Simulation summary

atomic H on mixed-terminated (Al/Rh) RhAl(110) pre-dosed with 13.8 H per nm², in-plane cell area 1.01 nm² by rev-vdW-DF2 -> minimum adsorbate–surface H–Rh distance 1.64 Å